r²SCAN+rVV10 run on TiCl₄ over Mo(110) half covered by a (2×1) O adlayer in threefold hollows, coverage 0.89 × 10¹⁴ cm⁻², molecular state (remark: partly dissociated, with a bond stretched by over 18%; at best metastable, as a reacted form is lower in r2SCAN+rVV10) finished: net Bader charge on the adsorbate = -0.14 e, work function change on adsorption = 0.38 eV
rev-vdW-DF2 run on HI on O-precovered Ru(0001) (11.8 O/nm²), lateral cell area: 1.02 nm² finished: net Bader charge on the adsorbate = 0.28 e, work function change on adsorption = -0.79 eV, highest harmonic wavenumber of the adsorbate = 2027 cm-1